Simulation summary

With r²SCAN+U, we obtain for tetragonal CoRhTaO6 (space group P4_2nm, #102) a minimum cobalt–oxygen bond distance d_min of 1.88 angstrom, a minimum tantalum–oxygen bond distance d_min of 1.93 angstrom and a minimum rhodium–oxygen bond distance d_min of 1.97 angstrom.
Calculations on tetragonal VFePd14 (space group P4/mmm, #123) with DFT (r2SCAN) yield a minimum iron–palladium bond distance d_min of 2.70 angstrom, a nearest-neighbour Pd–Pd distance of 2.70 angstrom and a minimum vanadium–palladium bond distance d_min of 2.70 angstrom.
With DFT (r2SCAN), we obtain for tetragonal BaMg2IrGa (space group P4/mmm, #123) a minimum iridium–gallium bond distance d_min of 2.43 angstrom, a minimum magnesium–iridium bond distance d_min of 2.54 angstrom and a minimum barium–magnesium bond distance d_min of 3.52 angstrom.
With r²SCAN+rVV10, we obtain for orthorhombic Sr4AsS2 (space group Cmcm, #63) a minimum strontium–sulfur bond distance d_min of 2.92 angstrom and a minimum strontium–arsenic bond distance d_min of 3.13 angstrom.
Calculations on monoclinic Rb3Ag2CuCl8 (space group C2/m, #12) with r²SCAN+rVV10 yield a minimum copper–chlorine bond distance d_min of 2.22 angstrom, a minimum silver–chlorine bond distance d_min of 2.35 angstrom and a minimum rubidium–chlorine bond distance d_min of 3.13 angstrom.
Calculations on triclinic CsPu2O6 (space group P-1, #2) with DFT (r2SCAN) yield a minimum plutonium–oxygen bond distance d_min of 1.88 angstrom and a minimum cesium–oxygen bond distance d_min of 3.37 angstrom.
With DFT (r2SCAN), we obtain for Ba4Sr3Ag (space group P4/mmm) a minimum barium–silver bond distance d_min of 3.53 angstrom, a nearest-neighbour Ba–Ba distance of 3.88 angstrom and a nearest-neighbour Sr–Sr distance of 4.18 angstrom.
With DFT (r2SCAN), we obtain for Ca2La3N4 (space group C2/m) a minimum lanthanum–nitrogen bond distance d_min of 2.44 angstrom and a minimum calcium–nitrogen bond distance d_min of 2.47 angstrom.
Calculations on triclinic Fe3(AsO4)2(O2)4 (space group P-1, #2) with r²SCAN+U yield a nearest-neighbour O–O distance of 1.24 angstrom, a minimum arsenic–oxygen bond distance d_min of 1.67 angstrom and a minimum iron–oxygen bond distance d_min of 1.90 angstrom.
Calculations on tetragonal CeYCu2O2Se2 (space group P4mm, #99) with DFT (r2SCAN) yield a minimum yttrium–oxygen bond distance d_min of 2.25 angstrom, a minimum cerium–oxygen bond distance d_min of 2.34 angstrom and a minimum copper–selenium bond distance d_min of 2.50 angstrom.
With DFT (r2SCAN), we obtain for tetragonal Sr5Ge2P (space group I4/mcm, #140) a nearest-neighbour Ge–Ge distance of 2.64 angstrom, a minimum strontium–germanium bond distance d_min of 3.25 angstrom and a minimum strontium–phosphorus bond distance d_min of 3.40 angstrom.
Calculations on monoclinic Sr2La3Ti2O10 (space group Pm, #6) with r²SCAN+U yield a minimum titanium–oxygen bond distance d_min of 1.89 angstrom, a minimum lanthanum–oxygen bond distance d_min of 2.28 angstrom and a minimum strontium–oxygen bond distance d_min of 2.48 angstrom.
Calculations on monoclinic Ra2EuBiO6 (space group C2/m, #12) with DFT (r2SCAN) yield a minimum bismuth–oxygen bond distance d_min of 2.11 angstrom, a minimum europium–oxygen bond distance d_min of 2.28 angstrom and a minimum radium–oxygen bond distance d_min of 2.97 angstrom.
With DFT (r2SCAN), we obtain for orthorhombic K2NaNp2O7 (space group Cmc2_1, #36) a minimum neptunium–oxygen bond distance d_min of 1.92 angstrom, a minimum sodium–oxygen bond distance d_min of 2.65 angstrom and a minimum potassium–oxygen bond distance d_min of 2.66 angstrom.
Calculations on tetragonal K4Cu3PdF12 (space group P4_2/mmc, #131) with r²SCAN+U yield a minimum copper–fluorine bond distance d_min of 1.89 angstrom, a minimum palladium–fluorine bond distance d_min of 2.07 angstrom and a minimum potassium–fluorine bond distance d_min of 2.86 angstrom.
Calculations on rhombohedral Ba2ZnGa (space group R3m, #160) with r²SCAN+rVV10 yield a minimum zinc–gallium bond distance d_min of 2.63 angstrom, a minimum barium–gallium bond distance d_min of 3.42 angstrom and a minimum barium–zinc bond distance d_min of 3.43 angstrom.
With r²SCAN+U, we obtain for TiNbO4 (space group I-4m2) a minimum niobium–oxygen bond distance d_min of 1.98 angstrom and a minimum titanium–oxygen bond distance d_min of 2.01 angstrom.
Calculations on Ba2N (space group C2/m) with r²SCAN+rVV10 yield a minimum barium–nitrogen bond distance d_min of 2.70 angstrom.
With DFT (r2SCAN), we obtain for trigonal Pu2N2Se (space group P-3m1, #164) a minimum plutonium–nitrogen bond distance d_min of 2.25 angstrom and a minimum plutonium–selenium bond distance d_min of 3.03 angstrom.
Calculations on La6RhBr10 (space group P-1) with r²SCAN+rVV10 yield a minimum lanthanum–rhodium bond distance d_min of 2.75 angstrom and a minimum lanthanum–bromine bond distance d_min of 2.94 angstrom.
With DFT (r2SCAN), we obtain for monoclinic LaNb4S8 (space group C2/m, #12) a minimum niobium–sulfur bond distance d_min of 2.43 angstrom and a minimum lanthanum–sulfur bond distance d_min of 2.84 angstrom.
Calculations on triclinic RbY6C2Br12 (space group P-1, #2) with r²SCAN+rVV10 yield a nearest-neighbour C–C distance of 1.42 angstrom, a minimum yttrium–carbon bond distance d_min of 2.19 angstrom, a minimum yttrium–bromine bond distance d_min of 2.76 angstrom and a minimum rubidium–bromine bond distance d_min of 3.59 angstrom.
With r²SCAN+U, we obtain for monoclinic SrV6O11 (space group P2_1/m, #11) a minimum vanadium–oxygen bond distance d_min of 1.75 angstrom and a minimum strontium–oxygen bond distance d_min of 2.70 angstrom.
With DFT (r2SCAN), we obtain for Heusler Rh2NiSn a minimum rhodium–nickel bond distance d_min of 2.66 angstrom and a minimum rhodium–tin bond distance d_min of 2.66 angstrom.